In substituting for Mo in TaMoS3Te (space group P2/m) (1 in 4) was studied in r²SCAN+rVV10, where its density of states within about 0.4 eV of the Fermi energy equals 0.419 states/eV per atom.
Within DFT-PBEsol, Ga substituting for Ge in Y3Al4Ge2 (space group P31m) (1 in 6) is found to have a density of states within about 0.4 eV of the Fermi energy of 0.432 states/eV per atom.
A neutral platinum vacancy (site 2 of 5) in Mg3Pt12Ag (space group P4/mmm) (32-atom supercell) was studied in DFT-r2SCAN, where its density of states within about 0.4 eV of the Fermi energy equals 0.729 states/eV per atom.
Sc4Sb2AsTe (space group P2/m) was studied in DFT (LDA), where its density of states within about 0.4 eV of the Fermi energy equals 0.371 states/eV per atom.